DFT results

| Compound | System | Method | Remark | Shortest bond from adsorbate B to surface Mo [Å] | Shortest bond from adsorbate H to surface Mo [Å] | Longest B-H bond length within the adsorbate [Å] |
|---|---|---|---|---|---|---|
| BH2 adsorbed on the Mo(110) surface precovered with 7.1 × 10^14 F atoms/cm² | in-plane cell area 1.12 nm² | rev-vdW-DF2 | the layer rearranges into a higher form than its reference, and a lower one may exist | 2.15 | 2.08 | 1.25 |